{"formula": "α-cristobalite SiO₂(101) surface with 4.9 single silanol groups per nm²", "case": "band of the O-H stretch of OH bonded to Hf (the 2nd highest in wavenumber of 3 such; one mode per cell) at the reacting site before the step Hf-O-H* + SiMe3(NMe2) → Hf-O-SiMe3* + HNMe2 (earlier: HfCl4 binds at O-H and loses Cl as HCl, then H2O replaces the grafted group's Cl with OH, releasing HCl (three times)), 1.6 nm² surface cell", "xc": "DFT (PBEsol)", "average length of the stretching bonds [angstrom]": 0.969}